Calculated properties

formula & space group & functional & remark & enthalpy of formation [eV atom⁻¹] \\
\hline
chalcopyrite-type CuPN2 & - & PET-OMat-S (machine-learned potential) & - & -0.20 \\
cubic Hf3InN & #221 & DFT-r2SCAN & - & -0.83 \\
rhombohedral SrCaBi2O6 & #146 & N12 & - & -1.85 \\
orthorhombic BaAg2SnS4 & #23 & DFT-HSE06 & - & -0.90 \\
monoclinic MgSn2HgTe4 & #10 & DFT-r2SCAN & - & -0.37 \\
tetragonal Al5N4Sb & #119 & PET-OMat-S (machine-learned potential) & - & -0.97 \\
orthorhombic Hf2TaN & #65 & DFT-r2SCAN & - & -0.85 \\
monoclinic Au2AgSn & #6 & MACE-MPA-0 (machine-learned potential) & doubtful & -0.07 \\